First-principles data

Formula & Symmetry & System & Functional & Energy relative to the unstrained structure [meV atom⁻¹] & Uniaxial normal stress (compression negative) [GPa] \\
\hline
Ba2TaO4 & I4/mmm & -0.8% uniaxial strain along [001] & MACE-MPA-0 (machine-learned potential) & 0.301 & -0.731 \\
cubic Mn$_{7}$Ir & Fm-3m, No. 225 & -1% uniaxial strain along [001] & MACE-MPA-0 (machine-learned potential) & 0.432 & -1.139 \\